Computed values

r2SCAN+SOC predicts that Rb1 Se2 Sm1 (space group R3̄m, rhombohedral) has a magnetic moment of 1.2 μB per atom.
r2SCAN meta-GGA gives a titanium-on-molybdenum substitution (TiMo) in Mo2 Nb3 (space group I4/mmm, tetragonal) (1 of 10 replaced) a density of states within about 0.4 eV of the Fermi level of 0.903 states/eV per atom.
DFT (PBEsol) gives an iron-on-tantalum substitution (FeTa) in Ba2 Nb1 O6 Ta1 (space group Fm3̄m, cubic) (1 of 4 replaced) (remark: doubtful) a density of states within about 0.4 eV of the Fermi level of 0.259 states/eV per atom and a net spin moment of the cell of 2.498 μB.
rev-vdW-DF2 gives a neutral vacancy on the phosphorus sublattice (VP) in Mo1 Ni1 P2 Sr1 (space group I4̄m2, tetragonal) (25-atom cell, chemical potentials of the pure elements) (remark: doubtful: it includes the strain energy of another functional's geometry) a formation energy of 3.7 eV.
r2SCAN meta-GGA gives a boron-on-carbon substitution (BC) (next to 3 Si and 1 W) in C6 Si5 W1 (space group P2, monoclinic) (1 of 12 replaced) a substitution energy of 0.2 eV.
DFT (PBEsol) gives a neutral vacancy on the cadmium sublattice (VCd) (site 3 of 3) in Cd3 S1 Se5 Zn3 (space group P3m1, trigonal) (36-atom cell, chemical potentials of the pure elements) (remark: doubtful) a formation energy of 2.9 eV.
DFT (PBEsol) gives the (100) surface of Ca2Pd2Cu (space group Immm) (6.4 Å film) a density of states within about 0.2 eV of the Fermi level of 0.451 states/eV per atom.
r2SCAN meta-GGA predicts that a neutral O interstitial in TaNi14Zn (space group P4/mmm) (32-atom cell, from the pure elements) has a formation energy of 0.0 eV.
PET-OMat-S (machine-learned potential) predicts that a neutral Ge vacancy (site 1 of 4) in SnGe6Si (space group Amm2) (32-atom cell, from the pure elements) has a formation energy of 2.0 eV.
HSE06 hybrid DFT gives an antimony-on-phosphorus substitution (SbP) (site 3 of 5) in Mo8 P5 (space group Pm, monoclinic) (1 of 10 replaced) a density of states within about 0.4 eV of the Fermi level of 0.447 states/eV per atom.
DFT (PBEsol) gives a boron-on-nitrogen substitution (BN) in δ-tungsten mononitride (space group P6̄m2, hexagonal) (1 of 18 replaced) a density of states within about 0.4 eV of the Fermi level of 0.468 states/eV per atom.
r2SCAN meta-GGA gives a neutral aluminum self-interstitial (Alᵢ) in Al3 Sc12 Zr1 (space group P4/mmm, tetragonal) (supercell size: 32 atoms) a largest shift of a host atom of 0.778 Å.
mBEEF gives rhombohedral vanadium sesquioxide a density of states within about 0.4 eV of the Fermi level of 0.503 states/eV per atom, a spin polarisation near the Fermi level of 100 % and a largest spin moment on one atom of 1.976 μB. As measured, it has an ordered moment of 1.2 μB (for V).
r2SCAN meta-GGA predicts that Ir2 Li1 Mg2 Zn3 (space group C222, orthorhombic) has a formation energy of -0.3 eV per atom.
r2SCAN+SOC gives a (010)-oriented Au1 Ca2 Pt1 surface (space group Amm2, orthorhombic) (7.8 Å slab) a work function of 3.0 eV.
MS0 predicts that Ti5NbC2 (space group Pm) (remark: doubtful: it includes the strain energy of another functional's geometry) has a formation energy of -0.4 eV per atom.
HSE06 hybrid DFT predicts that ordered InP₀.₅As₀.₅ (space group Cm, monoclinic) has a calculated widest gap near the Fermi level of 0.837 eV and a calculated gap between filled and empty levels of 0.837 eV.
PET-OMat-S (machine-learned potential) predicts that Ag1 Ca1 Ge2 (space group P2₁/m, monoclinic) has a lowest optical phonon at the zone centre (negative if imaginary) of 58.97 cm⁻¹.
DFT (PBEsol) predicts that Ge1 Nb2 Si2 Ta1 Ti3 (space group Amm2, orthorhombic) has a bulk modulus of 181 GPa.
DFT (PBEsol) gives a neutral potassium self-interstitial (Kᵢ) in Cl6 Ge1 K1 V1 (space group P312, trigonal) (27-atom cell, chemical potentials of the pure elements) a formation energy of -2.0 eV.
HISS predicts that a (010)-oriented Ba1 Cd2 K2 Te4 surface (space group C2/m, monoclinic) (9.2 Å slab) (remark: doubtful: it includes the strain energy of another functional's geometry) has a surface energy of 0.4 J/m².
optPBE-vdW gives a platinum-on-palladium substitution (PtPd) in Pd2 Ta1 (space group Immm, orthorhombic) (1 of 18 replaced) a density of states within about 0.4 eV of the Fermi level of 0.587 states/eV per atom.
HSEsol gives a (101̄1)-oriented Ni2 Pd2 Zn3 surface (space group R3̄m, rhombohedral) (3.5 Å slab) a density of states within about 0.2 eV of the Fermi level of 0.233 states/eV per atom.
DFT (PBEsol) gives a cadmium-on-lithium substitution (CdLi) in C2 La1 Li1 N4 (space group P2₁/m, monoclinic) (1 of 4 replaced) a substitution energy of 4.1 eV.
HSE06 hybrid DFT gives RuAgSn4 (space group Fmmm) a density of states within about 0.4 eV of the Fermi level of 0.300 states/eV per atom.
HSE06 hybrid DFT gives the (001) surface of TiPdSi (space group Pnma) (3.7 Å film) a work function of 3.7 eV.
PBEsol+DMFT gives Cu2 Mn1 Pt1 (space group I4/mmm, tetragonal) a largest lasting moment of a d shell in the paramagnet of 3.788 μB and a largest instantaneous moment of a d shell of 3.901 μB.
HSE12s gives a (112̄0)-oriented Cd1 Hg4 Se2 Te3 surface (space group R3m, rhombohedral) (9.0 Å slab) (remark: doubtful: the cells may differ in a second way, such as a distortion that only some of them made, so their differences needn't come from the stated change) an electron affinity of 4.2 eV.
PET-MAD-S 1.6 (machine-learned potential) predicts that the (110) surface of Ti2WAl (space group P4/mmm) (11.4 Å film) has a surface energy of 2.3 J/m².
HISS gives a (100)-oriented Br2 H1 Tl1 surface (space group I4/mcm, tetragonal) (11.0 Å slab) a calculated smallest direct gap of 3.886 eV.
PBEsol+DMFT predicts that Re substituting for Mn (site 1 of 3) in MnGa (space group R-3m) (1 in 13) has a largest lasting moment of a d shell in the paramagnet of 3.004 μB and a largest instantaneous moment of a d shell of 3.299 μB.
DFT (PBEsol) gives a film with its surfaces parallel to the (010) planes of Co3 Ir1 Ru1 (with a thickness of about 7 Å, orientation given in the ordered crystal's own axes) a work function of 5.1 eV.